DFT results

wurtzite GaN (P63mc), interstitial N, in its lowest form at each charge by DFT (r2SCAN) (remark: not checked against measurements) => relaxation volume for q = -1, EF at the VBM 12.4 Å³, ΔV_rel (q = -1, EF = EC) 6.7 Å³, biaxial strain coefficient of the formation energy ((001) plane, tensile strain positive) in charge state -1, Fermi energy at the valence-band maximum -266 meV/%, strain derivative of the defect formation energy for uniaxial stress along [100] (tensile strain positive), charge state -1, EF at the VBM, minimum over defect orientations -128 meV/%, upper limit over orientations of the formation energy vs. tensile strain slope, uniaxial stress along [100], charge -1, Fermi energy at the valence band edge -13 meV/%
ZrAl (Cmcm, no. 63), aluminum-on-zirconium antisite by DFT (r2SCAN) => Ω_rel (supercell size: 192 sites) -6.5 Å³, nearest defect atom–Al distance 2.68 Å, displacement of the Al defect atom from its site center 0.36 Å
4H-SiC, lanthanum interstitial defect, most stable configuration on the diffusion path by hybrid DFT (HSE06) (remark: not checked against measurements) => relaxation volume for q = +3, EF at the VBM 25.9 Å³, ΔV_rel (q = +3, EF = EC) 27.0 Å³
cubic diamond (C), substitutional nitrogen next to substitutional nitrogen, most stable configuration of each charge state by DFT (r2SCAN) => relaxation volume for q = +1, EF at the VBM 1.0 Å³, ΔV_rel (q = +1, EF = EC) 1.9 Å³, biaxial strain coefficient of the formation energy ((001) plane, tensile strain positive) in charge state +1, Fermi energy at the valence-band maximum -52 meV/%, strain derivative of the defect formation energy for uniaxial stress along [110] (tensile strain positive), charge state +1, EF at the VBM, minimum over defect orientations -110 meV/%, upper limit over orientations of the formation energy vs. tensile strain slope, uniaxial stress along [110], charge +1, Fermi energy at the valence band edge 59 meV/%
body-centered cubic Nb, hydrogen interstitial defect, most stable configuration on the diffusion path by DFT (PBEsol) (remark: this method missed its lab check) => defect relaxation volume 3.1 Å³
θ-Al2O3 (C2/m), N on O's site, in its lowest form at each charge by DD-r2SCAN (remark: not checked against measurements) => relaxation volume in charge state 0 2.6 Å³
Mo (Im3̄m, no. 229), nitrogen interstitial defect, most stable position, N coordination: 6 Mo by DFT (r2SCAN) (remark: rough, from a coarse k-mesh) => defect relaxation volume 7.4 Å³
TaSi₂ (P6₂22, no. 180), tantalum-site platinum by DFT (r2SCAN) => Ω_rel (supercell size: 243 sites) -1.4 Å³, nearest defect atom–Si distance 2.61 Å, Bader charge on the Pt point-defect atom -1.04 e
diamond cubic Si, substitutional nickel, most stable configuration of each charge state by DD-r2SCAN => relaxation volume for q = +1, EF at the VBM -6.7 Å³, ΔV_rel (q = +1, EF = EC) -9.4 Å³, minimum dE_f/dε over defect orientations for biaxial tensile strain in the (001) plane, q = +1, EF at the VBM 12 meV/%, (dE_f/dε_∥)_max over orientations, (001) biaxial strain, tension positive, q = +1, EF = E_VBM 72 meV/%, strain derivative of the defect formation energy for uniaxial stress along [110] (tensile strain positive), charge state +1, EF at the VBM, minimum over defect orientations -40 meV/%, upper limit over orientations of the formation energy vs. tensile strain slope, uniaxial stress along [110], charge +1, Fermi energy at the valence band edge 51 meV/%
diamond-cubic Ge (Fd3̄m, no. 227), bromine interstitial defect, most stable configuration on the diffusion path by DFT (r2SCAN) (remark: this method missed its lab check) => relaxation volume for q = +1, EF at the VBM 33.1 Å³, ΔV_rel (q = +1, EF = EC) 40.6 Å³
CuAu-I ordered InGaAs₂ (P4̄m2, no. 115), gallium-site silicon, ordered alloy, lowest-energy configuration for each charge state by DD-r2SCAN (remark: not checked against measurements) => relaxation volume for q = +1, EF at the VBM -2.0 Å³, ΔV_rel (q = +1, EF = EC) 13.9 Å³, biaxial strain coefficient of the formation energy ((001) plane, tensile strain positive) in charge state +1, Fermi energy at the valence-band maximum -19 meV/%, change in formation energy per unit tensile strain under uniaxial stress along [100] of the tetragonal cell, charge state +1, Fermi level at the valence band maximum -10 meV/%
monoclinic HfO₂ (P2₁/c, no. 14), hafnium-site titanium, most stable configuration of each charge state by hybrid DFT (HSE06) (remark: not checked against measurements) => relaxation volume for q = -1, EF at the VBM -1.5 Å³, ΔV_rel (q = -1, EF = EC) -1.5 Å³
HfZrO4 (Pc), interstitial Na, an ordered alloy, in the lowest form on its migration path by hybrid DFT (HSE06) (remark: a rival form or path lies close; not checked against measurements) => relaxation volume for q = +1, EF at the VBM 12.0 Å³, ΔV_rel (q = +1, EF = EC) 13.8 Å³
CoSi₂ (Fm3̄m, no. 225), cobalt-site palladium by DFT (r2SCAN) => Ω_rel (supercell size: 192 sites) 8.6 Å³, nearest defect atom–Si distance 2.45 Å, Bader charge on the Pd point-defect atom -1.47 e
monoclinic ZrO2 (P21/c), Ir on Zr's site, in its lowest form at each charge by DD-r2SCAN (remark: not checked against measurements) => relaxation volume in charge state 0 -1.0 Å³
beta-Ga₂O₃, hydrogen interstitial defect next to gallium-site lithium, most stable configuration of each charge state by DFT (r2SCAN) (remark: not checked against measurements) => relaxation volume for q = -1, EF at the VBM 1.7 Å³, ΔV_rel (q = -1, EF = EC) -5.5 Å³, biaxial strain coefficient of the formation energy ((001) plane, tensile strain positive) in charge state -1, Fermi energy at the valence-band maximum -50 meV/%, dE^f/dε under [100] uniaxial tension, charge state -1, EF = EV -34 meV/%
InGaZnO₄ (P2/m, no. 10), oxygen divacancy, chemically ordered cations, lowest-energy relaxed structure in each charge state by hybrid DFT (HSE06) (remark: not checked against measurements) => relaxation volume in charge state 0 -10.6 Å³, dE_f/dε for biaxial strain in the (001) plane, tension positive, q = 0 217 meV/%, strain derivative of the defect formation energy under uniaxial tension along [100], charge state 0 84 meV/%
B2 NiAl, nickel-site tantalum by RPBE (remark: not checked against measurements) => defect relaxation volume 12.6 Å³, slope of the defect formation energy versus biaxial strain in the (001) plane (tensile positive) -81 meV/%, ∂E_form/∂ε for [100] uniaxial loading with free lateral relaxation, tensile strain positive -24 meV/%
Cu (Fm3̄m, no. 225), substitutional gold by RPBE (remark: the same calculation in PBEsol missed its lab check) => defect relaxation volume 7.0 Å³, slope of the defect formation energy versus biaxial strain in the (111) plane (tensile positive) -71 meV/%, ∂E_form/∂ε for [100] uniaxial loading with free lateral relaxation, tensile strain positive -10 meV/%
alpha-quartz SiO2 (P3221), Re on Si's site, in its lowest form at each charge by DD-r2SCAN (remark: not checked against measurements) => relaxation volume in charge state 0 13.0 Å³
Pt (Fm-3m), Be on Pt's site by RPBE (remark: the same calculation in PBEsol missed its lab check) => defect relaxation volume -5.5 Å³, slope of the defect formation energy versus biaxial strain in the (111) plane (tensile positive) 59 meV/%, ∂E_form/∂ε for [100] uniaxial loading with free lateral relaxation, tensile strain positive 13 meV/%
AuAl (P2₁/m, no. 11), aluminum self-interstitial, in an interstitial hole, non-split, lowest formation energy among the sites found, unit cell with beta = 92 deg by DFT (r2SCAN) => Ω_rel (supercell size: 96 sites) 17.6 Å³
w-AlN, aluminum-site cobalt, most stable configuration of each charge state by DD-r2SCAN (remark: not checked against measurements) => relaxation volume in charge state 0 1.9 Å³, dE_f/dε for biaxial strain in the (001) plane, tension positive, q = 0 -42 meV/%, dE_f/dε for uniaxial stress ∥ [100] (ε > 0 in tension, q = 0, min. over orientations) -19 meV/%, maximum ∂E_form/∂ε over orientations, uniaxial tension along [100] with lateral relaxation, charge state 0 -7 meV/%
β-Si₃N₄, nitrogen vacancy next to nitrogen-site carbon, most stable configuration of each charge state by DD-r2SCAN (remark: not checked against measurements) => relaxation volume for q = -1, EF at the VBM 0.9 Å³, ΔV_rel (q = -1, EF = EC) -1.4 Å³
c-In₂O₃, indium-site bismuth, most stable configuration of each charge state by DD-r2SCAN (remark: not checked against measurements) => relaxation volume for q = +1, EF at the VBM 6.1 Å³, ΔV_rel (q = +1, EF = EC) 11.8 Å³
Ti2N (P42/mnm), interstitial C, most stable site, C takes a site of N and pushes that atom out, C next to 6 Ti, host N displaced off the lattice sites by DFT (r2SCAN) (remark: rough, from a coarse k-mesh) => defect relaxation volume 4.3 Å³
zircon-type ZrSiO₄, silicon–oxygen divacancy, most stable configuration of each charge state by DD-r2SCAN (remark: not checked against measurements) => relaxation volume for q = -2, EF at the VBM 6.0 Å³, ΔV_rel (q = -2, EF = EC) -2.6 Å³, biaxial strain coefficient of the formation energy ((001) plane, tensile strain positive) in charge state -2, Fermi energy at the valence-band maximum -94 meV/%, strain derivative of the defect formation energy for uniaxial stress along [100] (tensile strain positive), charge state -2, EF at the VBM, minimum over defect orientations -88 meV/%, upper limit over orientations of the formation energy vs. tensile strain slope, uniaxial stress along [100], charge -2, Fermi energy at the valence band edge -2 meV/%
C54-TiSi₂, silicon-site tin by DFT (r2SCAN) (remark: not checked against measurements) => defect relaxation volume 10.6 Å³, slope of the defect formation energy versus biaxial strain in the (001) plane (tensile positive) -162 meV/%, ∂E_form/∂ε for [100] uniaxial loading with free lateral relaxation, tensile strain positive -78 meV/%
MgO (Fm-3m), S on O's site, in its lowest form at each charge by DFT (r2SCAN) (remark: not checked against measurements) => relaxation volume in charge state 0 17.0 Å³, dE_f/dε for biaxial strain in the (001) plane, tension positive, q = 0 -245 meV/%, strain derivative of the defect formation energy under uniaxial tension along [110], charge state 0 -116 meV/%
zinc-blende SiGe (F-43m), interstitial Pt, an ordered alloy, in the lowest form on its migration path by hybrid DFT (HSE06) (remark: not checked against measurements) => relaxation volume in charge state 0 15.0 Å³
cubic Y₂O₃, silicon interstitial defect, most stable configuration on the diffusion path by DFT (PBEsol) (remark: not checked against measurements) => relaxation volume for q = +4, EF at the VBM 21.7 Å³, ΔV_rel (q = +4, EF = EC) 38.1 Å³
Si₂N₂O (Cmc2₁, no. 36), silicon-site aluminum, most stable configuration of each charge state by hybrid DFT (HSE06) (remark: not checked against measurements) => relaxation volume for q = +1, EF at the VBM 4.9 Å³, ΔV_rel (q = +1, EF = EC) 14.2 Å³